r2SCAN on HSE06 geometries gives In_Hf-Hᵢ in monoclinic HfO₂ (charge -1, spin 1/2, about C1 symmetry, nucleus: Hf with 7 O at 2.04 to 2.26 Å, 5.65 Å from the atom with the most spin) (remark: hardly checked against measurements for such a metal; this charge is never the stable one; the orbital term is left out, and may be large; the isotropic part lacks core polarization) an isotropic ¹⁷⁷Hf hyperfine coupling a of 15.1 MHz and an axial ¹⁷⁷Hf hyperfine coupling b (A∥ = a + 2b) of -0.40 MHz.